Computed values

| Formula | Space group | Theory | Result |
|---|---|---|---|
| tetragonal MnRh₂Sb | - | r2SCAN+rVV10 | largest local moment 3.95 μ_B; spontaneous magnetization 0.86 T; magnitude of the spin polarization at the Fermi level 4 %; energy gain of the FM state over the most stable alternative spin configuration 17 meV per magnetic atom |
| OsSc₆Te₂ | P6̄2m, No. 189 | r2SCAN meta-GGA | formation energy per atom -0.8 eV/atom |